Calculated properties

We ran r²SCAN on intergranular diffusion of Pt along the Σ5 (310)[001] symmetrical tilt boundary in fcc Rh (remark: this method missed its lab check) and found that its migration barrier of the pair of substitutional Pt and a vacancy on Rh sites (along [001]) is 1.04 eV, its migration barrier of the pair of substitutional Pt and a vacancy on Rh sites (along [1-30]) is 1.08 eV and its migration barrier of the Pt interstitial or interstitialcy (along [1-30]) is 0.59 eV.

We ran harmonic transition-state theory on r2SCAN+rVV10//rev-vdW-DF2 on the surface step NH2* + O* → NH* + OH* on the Hf/N-terminated (100) face of HfN (remark: the same calculation in rev-vdW-DF2 missed its lab check on barriers) and found that its log10 of the forward rate constant in s⁻¹ (200 °C, per site at unit coverages) is 9.1, its log10 of the forward rate constant in s⁻¹ (300 °C, per site at unit coverages) is 9.8, its log10 of the forward rate constant in s⁻¹ (400 °C, per site at unit coverages) is 10.3 and its log10 of the backward rate constant in s⁻¹ (300 °C, per site at unit coverages) is 11.7.

We ran PBEsol ΔSCF on r2SCAN+rVV10 geometries on a Cl atom (bonded to Ta, and to Al of the surface; one of 4 alike) of intact adsorbed TaCl5 on clean NiAl(110) surface (coverage 1.08 per nm²) (remark: not checked against measurements) and found that its core-level Cl 2p3/2 binding-energy shift (relative to Cl bonded to Ta in gaseous TaCl5, a mean over 5 such atoms, after adding the adsorbate-free surface's work function) is -2.20 eV.

We ran ωB97M-V/SMD//B3LYP-D4 on the aqueous cleavage of the Si-O bond of Si(OH)2F-OH by HO2⁻ (keeping its O-O bond) (3 further explicit waters, etchant at 1 mol/L, associative path) (remark: this method missed its lab check) and found that its Gibbs energy barrier at 25 °C (largest rise from the reactants or any minimum reached first) is 58.0 kJ/mol, its log10 of the Eyring rate per bond in s⁻¹ (25 °C, 1 mol/L of etchant) is 2.6 and its log10 of the second-order Eyring rate constant per bond in L mol⁻¹ s⁻¹ (25 °C, dilute limit) is 6.4.

When cyclo[CH(SiI3)CHCHCHCH] on Si/Ti-terminated (131)-oriented TiSi2 (C54 structure type, axes chosen so that a < b < c) is calculated with RPBE//rev-vdW-DF2 (remark: the same calculation in rev-vdW-DF2 missed its lab check; some starts fell apart, so it may be short-lived), the adsorption energy (negative if bound) is -0.49 eV and the formation energy (against HI(g), SiH4(g), CH4(g) and H2(g)) is 4.38 eV.

We ran PW6B95-D3(BJ)//ωB97X-D3(BJ) on the reaction GeCl4(g) + Si2Cl6(g) → GeCl3SiCl3(g) + SiCl4(g) (remark: not checked against measurements) and found that its activation enthalpy at 298 K (from separated reactants, singlet path) is 282.9 kJ/mol.

When Cd at the Al position in 2H-AlN (charge 0, spin 1/2, about C3v symmetry) is calculated with PBEsol on HSE06 geometries, the net spin on all the Al atoms is 0.02 electrons, the net spin on all the Cd atoms is 0.06 electrons and the net spin on all the N atoms is 0.92 electrons.

When a F interstitial in bixbyite In2O3 (space group Ia-3, #206) (in the growth that favours it most, with chemical potentials relative to the elements of -2.84 eV for F) is calculated with r2SCAN with HSE06 band edges (remark: a lower state may be missing; the guest may have taken a host atom's site; not checked against measurements), the formation energy with Fermi level at valence band top (charge +1) is 0.92 eV.

We ran rev-vdW-DF2 on an ordered monolayer of the carboxylic acid C7H6O2 (R-COOH → RCOO* + ½ H2, R = phenyl) on clean Pd(111) (remark: this kind of calculation missed its lab check; r2SCAN+rVV10's magnetism here may be an artefact; at one density or more, without spin, though the layer may be magnetic) and found that its packing density with the lowest energy per molecule (out of 3.81, 4.36 and 5.09) is 5.09 molecules/nm².

When an O atom (bonded to 2 In and 1 Zn; to 2 In and 2 Zn without the defect; 3.99 Å from the defect) at an O vacancy holding one H (charge -1; as H on metal; the missing O was bonded to 1 In, 1 Ga and 2 Zn; nearest metals Zn at 1.9 Å, Zn at 2.0 Å, Ga at 2.0 Å, In at 2.2 Å and Zn at 2.8 Å) in amorphous In-Ga-Zn oxide (In:Ga:Zn = 1:3:6) is calculated with LAK on r2SCAN geometries (remark: such values missed their lab check; a learned potential made the glass; it may ionize in a larger cell; metals trap two of the electrons, and in HSE06 such forms are almost never as stable as charge +1; the sign means little, as η is near 1), the quadrupole coupling C_Q of ¹⁷O is 4.80 MHz.

We ran PBEsol on the band of the N-C stretch of CH3 bonded to N (mixed with the C-C stretch of CH3 bonded to C; the lower in wavenumber of 2 such; 3 modes per cell) at the reacting site after the step Ge-H* + Hf(NEtMe)4 → Ge-Hf(NEtMe)3* + HNEtMe on H-terminated Ge(100)-(2×1) (one H per dimer atom) (1.3 nm² cell) (remark: the product may have lower forms) and found that its harmonic wavenumber (intensity-weighted mean) is 1003 cm-1.

When gaseous Bi(OMe)2 (name: dimethoxobismuth) is calculated with binary-encounter-Bethe (BEB) theory on G0W0 levels//ωB97X-D3(BJ) (remark: not checked against measurements), the total electron-impact ionization cross section at 8 eV is 0.0401 Å², the total electron-impact ionization cross section at 10 eV is 0.379 Å², the total electron-impact ionization cross section at 12 eV is 1.24 Å², the total electron-impact ionization cross section at 15 eV is 2.76 Å², the total electron-impact ionization cross section at 20 eV is 5.92 Å² and the total electron-impact ionization cross section at 30 eV is 10.4 Å².

We ran rev-vdW-DF2 on the reaction Ru(C2H5)Cp(CO)2* → Ru(C2H5)Cp(CO)* + CO* on Ru(0001) precovered with 10.1 O per nm² (1.59 nm² cell) (remark: this method missed its lab check on clean surfaces' barriers; any barrier to entering the layer is left out) and found that its energy of the transition state relative to the gas-phase reactant is -1.15 eV.

When a K–C defect pair (K_{i}–C_{O}) in α-quartz SiO2 (net spin 2 μB at charge +1 and 1 μB at charge 0, in a metastable form at charge 0) is calculated with r2SCAN + one-dimensional multiphonon theory with HSE06 coupling (remark: the carrier changes its orbital on the way; other routes probably dominate; such values missed their lab check badly, and real capture can be far faster), the direct multiphonon capture cross-section at 300 K (hole capture at charge 0) is 1.2e-22 cm².

When an O atom (bonded to 2 Ga and 1 Zn; 2.44 Å from the defect) at an O vacancy with one H 2.5 Å away (charge -1; as H on metal; the missing O was bonded to 2 In and 2 Zn; the metals nearest to the vacant site are In at 1.7 Å, Zn at 1.8 Å, In at 2.1 Å, Zn at 2.3 Å and Ga at 3.4 Å) in low-density a-InGaZnO4 (ρ = 5.24 g/cm³) is calculated with r²SCAN (remark: such values missed their lab check; a learned potential made the glass; it may ionize in a larger cell; metals trap two of the electrons, and in HSE06 such forms are almost never as stable as charge +1), the quadrupole coupling C_Q of ¹⁷O is 6.01 MHz and the field-gradient asymmetry η is 0.39.

When a Ga atom (bonded to 5 O; 3.65 Å from the defect) at interstitial H (charge +1; as a hydroxyl; nearest metals Ga at 2.4 Å, In at 2.8 Å, Ga at 2.8 Å, In at 3.0 Å and Ga at 3.1 Å) in amorphous In-Ga oxide (In:Ga = 1:2) is calculated with LAK on r2SCAN geometries (remark: such values missed their lab check; a learned potential made the glass), the quadrupole coupling C_Q of ⁷¹Ga is 18.4 MHz.

We ran HSE06 at r2SCAN's lattice on a Si–N defect pair (Si_{La}–N_{O}) in hexagonal La2O3 (space group P-3m1, #164) (charge +3, at a 4-fold site of O, C1 symmetry, local vibrational mode: the 3rd highest of 5, mainly a stretch of O-Si) (remark: its lab check passed, but had no case like this) and found that its harmonic wavenumber is 871 cm-1.

We ran a mean-field microkinetic model on r2SCAN+rVV10//rev-vdW-DF2 (worse than guessing on published processes) on the thermal ALD cycle for Ni2Al3 on the Al-terminated (10-11) face of Ni2Al3 with Ni(PF3)4 in the first half-cycle and AlH3(N(CH3)3) in the second (doses: 10 Pa for 2 s then 100 Pa for 10 s, with 5 s purges) (remark: this model missed its lab check; the cycles deposit an excess of the co-reactant's metal, with solid AlN favoured; the co-reactant alone keeps depositing its own metal) and found that its net Al growth per cycle (300 °C) is 1.8e+06 atoms/nm², its net Ni growth per cycle (300 °C) is 0.00 atoms/nm², its net Al growth per cycle (400 °C) is 1.1e+07 atoms/nm² and its net Ni growth per cycle (400 °C) is 0.00 atoms/nm².

We ran r2SCAN molecular dynamics on one impact of a neutral 25 eV Ar atom on F/W(110) with 14.2 F per nm² added to the bare surface (incident along the normal, on a line that passes 1.68 Å from F 1.6 Å above the top and 1.37 Å from F 1.3 Å above the top, slab at 0 K, depths below the host's highest atom, negative above it) (remark: one trajectory, not a mean) and found that its kinetic energy of the slab (at 44.2 fs) is 8.97 eV, its kinetic energy of the slab (at 63.5 fs) is 10.33 eV, its kinetic energy of the slab (at 77.5 fs) is 8.18 eV, its kinetic energy of the slab (at 90.9 fs) is 5.86 eV, its kinetic energy of the slab (at 103.8 fs) is 5.58 eV and its kinetic energy of the slab (at 116.7 fs) is 5.43 eV.

When an O atom (bonded to 3 In; 2.81 Å from the defect) at an O vacancy holding one H (charge +1; as H on metal; the missing O was bonded to 3 In and 1 Zn; nearest metals In at 2.0 Å, Zn at 2.0 Å, In at 2.3 Å, In at 2.4 Å and Ga at 3.2 Å) in amorphous In-Ga-Zn-O (In:Ga:Zn = 2:1:1) is calculated with r²SCAN (remark: not checked against measurements; a learned potential made the glass; without the cell's charged background, about 0.2 eV higher per unit of positive charge; with the core hole its sign may differ), the initial-state O 1s binding-energy shift (relative to its element's mean in the defect-free film) is -0.29 eV and the initial-state O 1s binding-energy shift (relative to the same atom without the defect) is 0.31 eV.

When a vacancy–Ta defect pair (Vac_{Sn}–Ta_{Sn}) in rutile SnO2 (charge -2, spin 1/2, about C1 symmetry, nucleus: Sn with 6 O at 2.06 to 2.08 Å, 3.57 Å from the atom with the most spin) is calculated with HSE06, the net spin on the atom (in its Voronoi cell) is -0.001 electrons, the net s spin on the atom (in its PAW sphere) is -0.001 electrons and the net p spin on the atom (in its PAW sphere) is -0.001 electrons.

We ran HSE06 on r2SCAN geometries on an In atom (bonded to 6 O; to 5 O without the defect; 2.99 Å from the defect) at an O vacancy (charge +2; the missing O was bonded to 4 In; nearest metals In at 2.2 Å, In at 2.4 Å, In at 2.5 Å, In at 2.5 Å and In at 3.0 Å) in amorphous In-Ga-Zn oxide (In:Ga:Zn = 3:2:1) (remark: such values missed their lab check, which had only other elements; a learned potential made the glass) and found that its quadrupole coupling C_Q of ¹¹⁵In is 242 MHz.

We ran HSE06 on a F–Al defect pair (F_{O}–Al_{Sc}) in bixbyite Sc2O3 (in its lowest form at each charge) (remark: the supercell may bias an open shell's anisotropy; not checked against measurements) and found that its slope of the formation energy with tensile biaxial strain in the (001) plane (charge 0, minimum over orientations) is 56 meV/%, its slope of the formation energy with tensile biaxial strain in the (001) plane (charge 0, maximum over orientations) is 76 meV/%, its slope of the formation energy with tensile strain under uniaxial stress along [110] (charge 0, minimum over orientations) is 8 meV/% and its slope of the formation energy with tensile strain under uniaxial stress along [110] (charge 0, maximum over orientations) is 50 meV/%.

We ran HSE06 on r2SCAN geometries on an O atom (bonded to 2 Ga and 1 Zn; 2.88 Å from the defect) at an O vacancy holding two H (charge +2; as one H on metal and a hydroxyl; the missing O was bonded to 2 Ga and 1 Zn; nearest metals Ga at 1.8 Å, Zn at 2.2 Å, Ga at 2.9 Å, Zn at 3.1 Å and Ga at 3.2 Å) in amorphous Ga-Zn oxide (Ga:Zn = 1:1) (remark: such values missed their lab check; a learned potential made the glass) and found that its quadrupole coupling C_Q of ¹⁷O is 6.01 MHz.